- CrBO3 (R-3c): r2SCAN+DMFT at 600 K with no U on the anions, paramagnetic, at long wavelengths long-wavelength refractive index from DMFT 2.03
- Li3V2(HPO4)2(PO4)2 (P1): r2SCAN+DMFT at 600 K with no U on the anions, paramagnetic, at long wavelengths long-wavelength refractive index from DMFT 1.817
- MgVO3 (Cmcm): r2SCAN+DMFT at 600 K with no U on the anions, paramagnetic, at long wavelengths long-wavelength refractive index from DMFT 1.90
- perovskite CaMnO3 (Pnma), double counting: following, kelvin: 600, wavelength: 248: r2SCAN+DMFT at 600 K with no U on the anions, paramagnetic, at long wavelengths long-wavelength refractive index from DMFT 2.71
- Ba3Fe2WO9 (P63mc): PBEsol+DMFT at 600 K with no U on the anions, paramagnetic, at long wavelengths long-wavelength refractive index from DMFT 2.256
- MgFeGaO4 (Imma): PBEsol+DMFT at 600 K with no U on the anions, paramagnetic, at long wavelengths long-wavelength refractive index from DMFT 1.902
- SrV3O7 (Pmmn): r2SCAN+DMFT at 600 K with no U on the anions, paramagnetic, at long wavelengths long-wavelength refractive index from DMFT 2.11
- GaVO3 (P63/mmc): r2SCAN+DMFT at 600 K with no U on the anions, paramagnetic, at long wavelengths long-wavelength refractive index from DMFT 2.15